Calculated properties

| Compound | Symmetry | Functional | Ionization potential [eV] |
|---|---|---|---|
| (101)-oriented orthorhombic Bi$_{2}$WO$_{6}$ surface | P2$_{1}$2$_{1}$2$_{1}$ | DFT-r2SCAN | 5.8 |